Relaxed structures from a DFT study of the aqueous cleavage of the Hf-O bond of HfF3-OHf(OH)3 (a cluster model of HfO2) by HF2⁻; 3 further explicit waters

They can include metastable forms and fragments. Learned potentials proposed many of the starting structures.

The reactants' complex (5 F, 10 H, 2 Hf and 7 O atoms, charge -1, singlet), relaxed in B3LYP-D4 in a continuum of water:
24
pbc="F F F"
O 2.151 0.409 1.397
Hf 1.782 -0.643 -0.273
O 2.336 -2.376 0.46
O 0.801 1.224 -1.042
O -0.078 -1.45 -0.971
Hf -2.162 -0.967 -0.529
F -2.725 -1.969 -2.15
F -4.031 -0.418 -0.087
F -2.272 -2.563 0.698
F 1.021 2.998 0.929
F -1.03 2.477 1.787
O 3.222 -0.359 -1.63
O -1.392 -0.023 1.348
O -1.743 0.861 -1.39
H -0.013 2.764 1.372
H 2.398 -3.266 0.819
H -0.194 1.157 -1.229
H 0.912 1.993 -0.432
H 3.969 -0.968 -1.716
H -1.262 0.956 1.518
H -1.354 -0.486 2.198
H 1.895 1.349 1.433
H -2.261 1.661 -1.222
H 0.032 -2.362 -1.289

The products' complex (5 F, 10 H, 2 Hf and 7 O atoms, charge -1, singlet), relaxed in B3LYP-D4 in a continuum of water:
24
pbc="F F F"
O -0.271 1.851 0.283
Hf -0.258 0.392 2.033
O 1.222 1.265 3.064
O -0.602 -1.218 3.196
O 1.372 -0.46 0.78
Hf 0.19 -0.447 -3.079
F 1.876 -0.296 -4.167
F -0.808 0.628 -4.476
F -1.559 -0.443 -1.969
F 0.696 1.266 -2.052
F -0.333 -2.186 -3.939
O -1.52 -0.805 0.585
O -1.747 1.56 2.71
O 1.142 -1.476 -1.514
H -1.061 2.393 0.132
H 2.162 1.038 3.032
H -0.168 -1.348 4.05
H -1.972 2.455 2.423
H -1.618 -1.757 0.736
H 0.108 1.631 -0.611
H 1.16 -2.442 -1.473
H -1.534 -0.659 -0.403
H 2.25 -0.055 0.825
H 1.271 -0.891 -0.163

An intermediate (5 F, 10 H, 2 Hf and 7 O atoms, charge -1, singlet), relaxed in B3LYP-D4 in a continuum of water:
24
pbc="F F F"
O -0.67 -1.484 1.701
Hf -1.072 -1.37 -0.571
O -1.072 -3.368 -0.586
O 1.222 -1.297 -0.557
O -0.78 0.765 -0.081
Hf 0.545 2.401 -0.527
F 1.685 1.099 -1.606
F -0.365 2.991 -2.192
F 1.961 3.808 -0.566
F 1.732 -0.708 1.924
F -0.644 3.525 0.625
O -0.962 -1.077 -2.556
O -3.045 -1.123 -0.224
O 1.63 1.702 1.305
H -0.794 -2.36 2.1
H -0.854 -4.07 0.039
H 1.518 -0.501 -1.059
H 1.571 -1.15 0.366
H -1.036 -0.216 -2.988
H -3.49 -0.267 -0.167
H 1.683 0.718 1.586
H 2.458 2.129 1.572
H 0.266 -1.189 1.935
H -1.484 1.043 0.527

An intermediate (5 F, 10 H, 2 Hf and 7 O atoms, charge -1, singlet), relaxed in B3LYP-D4 in a continuum of water:
24
pbc="F F F"
O -0.062 -0.673 1.607
Hf 0.799 -0.186 -0.468
O -0.734 -1.293 -1.276
O 1.811 -2.194 -0.026
O -0.209 1.486 -0.326
Hf -2.08 2.134 0.084
F -4.102 2.302 0.289
F -2.163 3.307 -1.552
F -2.128 0.901 1.75
F 3.57 -1.624 1.632
F -1.643 3.687 1.264
O 1.879 0.154 -2.122
O 2.521 0.457 0.844
O -2.722 0.353 -1.152
H -0.893 -0.153 1.778
H -0.621 -1.887 -2.03
H 1.246 -2.939 0.23
H 2.554 -2.112 0.676
H 2.6 -0.391 -2.464
H 3.162 1.056 0.432
H -3.575 -0.076 -0.982
H -2.021 -0.374 -1.266
H -0.243 -1.598 1.836
H 3.052 -0.339 1.241

An intermediate (5 F, 10 H, 2 Hf and 7 O atoms, charge -1, singlet), relaxed in B3LYP-D4 in a continuum of water:
24
pbc="F F F"
O -1.294 -0.558 -0.775
Hf -0.174 1.36 -0.294
O 0.939 2.899 0.319
O -0.395 2.014 -2.175
O 1.538 0.072 -0.753
Hf 2.291 -1.951 -0.418
F 2.881 -3.828 -0.044
F 2.742 -2.088 -2.367
F 1.715 -1.701 1.541
F 0.376 -2.59 -0.79
F 4.099 -1.198 0.019
O -1.986 1.919 0.511
O 0.107 0.336 1.741
O -3.363 -0.338 0.937
H -2.092 -0.708 -0.206
H 1.384 3.06 1.161
H -0.881 1.596 -2.898
H -0.708 0.093 2.208
H -2.015 2.594 1.203
H -0.756 -1.388 -0.783
H 0.7 -0.461 1.763
H -3.003 0.588 0.869
H -4.25 -0.303 0.548
H 2.146 0.58 -1.316

An intermediate (5 F, 10 H, 2 Hf and 7 O atoms, charge -1, singlet), relaxed in B3LYP-D4 in a continuum of water:
24
pbc="F F F"
O 1.3 0.363 0.793
Hf -0.113 1.009 -0.864
O 0.588 2.896 -0.92
O -1.151 1.088 -2.597
O -1.485 1.097 0.517
Hf -2.228 0.113 2.14
F -2.28 1.77 3.294
F -4.145 0.367 1.555
F -2.863 -1.013 3.732
F -0.284 -0.27 2.769
F -2.132 -1.671 1.074
O 1.721 0.277 -2.072
O -0.481 -1.287 -0.892
O 3.122 -1.313 -0.387
H 1.99 -0.307 0.581
H 0.421 3.568 -0.245
H -1.763 0.404 -2.9
H -1.146 -1.546 -0.199
H 2.322 -0.367 -1.619
H 0.807 0.065 1.602
H 4.082 -1.216 -0.274
H 1.534 -0.081 -2.954
H 2.957 -2.269 -0.406
H -0.774 -1.678 -1.729

An intermediate (5 F, 10 H, 2 Hf and 7 O atoms, charge -1, singlet), relaxed in B3LYP-D4 in a continuum of water:
24
pbc="F F F"
O 2.965 -0.877 0.45
Hf 1.353 0.262 0.006
O 2.383 1.933 -0.444
O -0.561 1.069 -0.915
O 0.573 0.669 1.746
Hf -1.178 0.627 2.791
F -0.958 2.516 3.472
F -2.178 1.332 1.11
F -3.013 0.519 3.701
F -0.315 -0.143 4.447
F -1.533 -1.295 2.081
O 1.511 -0.492 -2.175
O 0.094 -1.685 0.091
O -1.019 -0.445 -3.156
H 2.904 -1.788 0.769
H 2.251 2.802 -0.042
H -1.274 1.181 -0.233
H -0.371 -1.958 -0.715
H 2.017 -1.309 -2.307
H -0.94 0.598 -1.692
H -1.561 -1.248 -3.104
H 0.666 -0.591 -2.681
H -1.23 -0.044 -4.015
H -0.587 -1.634 0.815

The reactants' complex (5 F, 10 H, 2 Hf and 7 O atoms, charge -1, singlet), relaxed in B3LYP-D4 in a continuum of water:
24
pbc="F F F"
O 0.794 -2.603 -0.983
Hf 1.336 -0.465 -1.049
O 2.395 -0.732 0.63
O -0.769 2 1.407
O -0.505 0.134 -0.821
Hf -2.109 0.632 0.277
F -3.332 1.076 1.836
F -2.745 2.166 -0.833
F -3.417 -0.602 -0.593
F 1.326 3.024 0.633
F -0.551 -3.16 0.966
O 1.93 -0.734 -2.95
O -1.528 -1.014 1.667
O 2.125 1.594 -1.164
H -1.126 2.542 2.126
H 2.028 -0.594 1.515
H 0.112 2.436 1.083
H 1.804 2.242 -0.406
H 2.802 -1.046 -3.23
H -1.122 -1.921 1.38
H -2.069 -1.168 2.456
H 0.383 -2.978 -1.777
H 2.026 2.057 -2.01
H 0.213 -2.887 -0.159
